SiOCN (amorphous, 11 at% H, model formula Si$_{40}$O$_{40}$N$_{18}$C$_{10}$H$_{14}$), reaction Si-N + CH3OH → Si-OCH3 + H-N of one molecule with one Si-N bond, at one 1.72 Å bond picked for a low transition state, with the attacked Si bonded to 1 O and 3 N, and the leaving N to 1 H and 2 Si at angles of 116° and 116° to the bond, at the transition state | r2SCAN+rVV10 (remark: the glass is a bond-switching model; the attacked bond doesn't fully break) | imaginary wavenumber with the rest of the glass held still 1064 cm-1 | distance from the attacked Si to the leaving N 1.86 Å | distance from the attacked Si to the molecule's O 1.90 Å | distance from the molecule's O to the transferred H 1.17 Å | distance from the leaving N to the transferred H 1.34 Å